r2SCAN+rVV10 gives a vacuum-separated Hf0.5Zr0.5O2 (010) slab containing 6 cation planes and constructed from the non-centrosymmetric orthorhombic structure (space group Pca2_1) (unpassivated surfaces, 1×2 in-plane supercell, polar direction c, Hf and Zr ordered in alternate layers) (remark: not checked against measurements; it may have no barrier to the lower form; only metastable) a mean cation–O bond length for 2-coordinate O at the surface of 1.98 angstrom, an average Bader charge of 2-fold coordinated surface O of -1.23 e, a mean cation–O bond length for 4-coordinate O at the surface of 2.22 angstrom and an average Bader charge of 4-fold coordinated surface O of -1.37 e.